| crystal | symmetry | case | theory | result | expt. |
|---|---|---|---|---|---|
| Hg3Cd3SeTe5 | P3m1, no. 156 | - | GGA-PBEsol | lowest zone-center optical phonon frequency (negative if imaginary) 15.79 cm-1; κ_lat ⊥ c at 300 K 1.380 W/(m·K) | - |
| Li2SrSe2 | P-3m1, no. 164 | - | GGA-PBEsol | relative permittivity εr (electronic contribution, averaged over directions) 4.925; long-wavelength index of refraction (isotropic average) 2.219; refractive index difference ne − no -0.005 | - |
| Cd4Zn3S6Se | R3m | -1% biaxial strain in the (0001) plane | GGA-PBEsol | energy difference ΔE with respect to the unstrained lattice 1.546 meV/atom; half-trace of the in-plane stress tensor (compression negative) -1.100 GPa | - |
| Nb3Fe3Ni3In2Ga | Imm2, no. 44 | - | PBEsol+DMFT | largest lasting magnetic moment of any d shell in the paramagnetic regime 1.282 Bohr magnetons; largest instantaneous d-shell magnetic moment 2.027 Bohr magnetons; QP mass enhancement 2.745 | - |
| VMn3Ga2C2 | P3m1, no. 156 | - | LDA | density of states N(E) averaged over approximately EF ± 0.2 eV 0.715 states/eV per atom; spin polarisation of the electronic states near the Fermi level -6.52 %; max. atomic spin moment ms 2.101 Bohr magnetons | - |
| YCuIn3 | I4mm, no. 107 | - | HSEsol | calculated energy gap 0.00 eV | - |
| ScBiO4 | P2/c | - | GGA-PBEsol | conduction-band effective mass 0.35 mₑ | - |
| Sc5CuS8 | F-43m, no. 216 | - | r²SCAN | density 3.060 g/cc; average nearest-neighbor distance 2.441 angstrom; unit-cell parameter a 10.57 angstrom; avg. NN distance at the Cu site (4 neighbors) 2.354 angstrom | - |
| Mg2RuGa3 | R-3m, no. 166 | - | HSE | calculated energy gap 0.00 eV | - |
| In5Zn | Cmmm, no. 65 | - | r²SCAN | density of states N(E) averaged over approximately EF ± 0.2 eV 0.439 states/eV per atom; Drude plasma energy ħω_p averaged over directions 10.31 eV; product of resistivity and electron mean free path, averaged over directions 7.074 10⁻¹⁶ Ω m² | - |
| rocksalt TiN | - | -2.4% equibiaxial strain in (111) | r²SCAN | unit-cell parameter a 4.188 angstrom; density 5.601 g/cc; average nearest-neighbor distance 2.094 angstrom; min. Ti–1NN distance 2.094 angstrom; distance from titanium to the furthest atom in its first coordination sphere 2.094 angstrom; strain perpendicular to the (111) plane 1.584 % | unstrained TiN (cubic (fcc), Fm-3m): density 5.4 g/cm³; unstrained TiN (fcc, Fm-3m): a = 4.24 Å (bulk) |
| CaAl2Ge2 | P-3m1, no. 164 | - | rev-vdW-DF2 | density of states N(E) averaged over approximately EF ± 0.2 eV 0.119 states/eV per atom | - |